rock-salt ZrN, +2% uniaxial strain along [110], other dimensions held by PET-OMAD-S (machine-learned potential) -> energy relative to the unstrained cell 5.604 meV/atom, uniaxial stress, positive in tension 7.547 GPa
Hf2SnSe6 (Immm), at 2 GPa by GGA-PBE -> lattice constant a 4.849 Å, lattice constant b 6.758 Å, lattice constant c 13.11 Å, density 7.340 g/cm³, mean distance to the nearest neighbour 2.772 Å, shortest distance from Se to its first shell of neighbours 2.698 Å